MnMgAc2S6 in P21/c | r²SCAN | closest Mn–S contact distance: 2.36 Å | closest Mg–S contact distance: 2.53 Å | closest Ac–S contact distance: 2.99 Å
Sc3GeN in Pm-3m | r²SCAN | wavelength of the reflectance dip: 580 nm | R at the reflectance dip: 27 %
In2AgSbO6 in R3 | r²SCAN shifted to the HSE06 gap | calculated onset energy in excess of the band gap Eg: 0.17 eV | direct absorption onset at α = 10 μm⁻¹: 4.09 eV | 589 nm absorption coefficient due to k-conserving transitions: 1.5 per μm | η_max of an ideal 0.5 μm thick solar cell (direct transitions only): 21.3 %
C10H16Br2N2Ni in P-1 | r²SCAN+rVV10 | number of electrons in occupied 2p states per N atom: 3.7 | VBM-referenced center of mass of the occupied N 2p partial DOS: -5.58 eV | number of electrons in occupied 1s states per H atom: 0.7 | VBM-referenced center of mass of the occupied H 1s partial DOS: -5.65 eV | number of electrons in occupied 3d states per Ni atom: 8.4 | VBM-referenced center of mass of the occupied Ni 3d partial DOS: -1.94 eV
Ti2O3F in Pnnm | r²SCAN+U | formation enthalpy: -3.33 eV/atom
Sr2Mg5Zn4 in C2/m | r²SCAN | partial DOS of Sr 4d states at EF per eV and Sr atom: 1.02 | partial DOS of Zn 3d states at EF per eV and Zn atom: 0.005
ScHf2Co2 in P4/mbm | r²SCAN | Bader volume averaged over Sc sites: 13.0 Å3 | Bader volume averaged over Hf sites: 16.3 Å3 | Bader volume averaged over Co sites: 20.4 Å3
PtCuCl6 in C2/m | r²SCAN+rVV10 | electron effective mass at 13° from [101]: 9.2 m_e | effective mass of electrons along the crystallographic b axis: 22 m_e